Formula, Case, Functional, Remark, Result
a-InGaO (In:Ga = 2:1), "O atom (bonded to 1 In and 2 Ga at 1.91 to 2.10 Å), defect-free, quenched sample 4", HSE06 on r²SCAN geometries, such values missed their lab check; a learned potential made the glass, ¹⁷O NMR quadrupolar coupling parameter C_Q 4.53 MHz
"amorphous multicomponent oxide with In, Ga and Zn cations in a mole ratio of 2:1:2", "O atom (bonded to 3 In and 1 Ga at 2.10 to 2.37 Å), defect-free, quenched sample 7", r²SCAN, such values missed their lab check; a learned potential made the glass, ¹⁷O NMR quadrupolar coupling parameter C_Q -1.72 MHz; quadrupolar asymmetry 0.58
"amorphous multicomponent oxide with In, Ga and Zn cations in a mole ratio of 2:1:3", "O atom (bonded to 1 In, 1 Ga and 2 Zn; 2.69 Å from the defect) at an O vacancy holding two H (charge 0; as two H on metals; the missing O was bonded to 3 In and 1 Zn; nearest metals In at 2.0 Å, Zn at 2.3 Å, In at 2.5 Å, In at 2.5 Å and Zn at 2.6 Å)", HSE06 on r²SCAN geometries, such values missed their lab check; a learned potential made the glass, ¹⁷O NMR quadrupolar coupling parameter C_Q -2.62 MHz
a-GaZnO (Ga:Zn = 1:1), "O atom (bonded to 1 Ga and 2 Zn; 3.86 Å from the defect) at interstitial H (charge +1; as a hydroxyl; nearest metals Zn at 2.3 Å, Zn at 2.3 Å, Ga at 2.4 Å, Zn at 2.5 Å and Ga at 3.0 Å)", r²SCAN, such values missed their lab check; a learned potential made the glass, ¹⁷O NMR quadrupolar coupling parameter C_Q 3.80 MHz; quadrupolar asymmetry 0.41